Simulation summary

Calculations on orthorhombic Au2Ag (Immm) (ε_biax = -1.5% in the (001) plane) with PET-OMat-S (machine-learned potential) yield a lowest zone-center optical phonon frequency (negative if imaginary) of 64.33 cm-1.
Calculations on cubic trivanadium silicide with BLYP yield a lowest zone-center optical phonon frequency (negative if imaginary) of 34.94 cm-1.